First-principles data

GGA-PBEsol gives Pt substituting for B in CuBS2 (space group I-42d) (1 in 8) a substitution energy of 1.95 eV.
GGA-PBEsol predicts that Zr substituting for U in U3Sb4 (space group I-43d) (1 in 12) has a substitution energy of -0.98 eV.
MACE-MPA-0 (machine-learned potential) predicts that a S-for-O substitution (next to 6 Cd) in Cd4HgO5 (space group C2/m, monoclinic) (on 1 of 15 sublattice sites) has a substitution energy of 1.61 eV.
HSE06 hybrid DFT predicts that Sn substituting for Ga (site 3 of 3) in Ga3Al5P4As4 (space group P1) (1 in 6) (remark: doubtful: it includes the strain energy of another functional's geometry) has a substitution energy of 2.00 eV.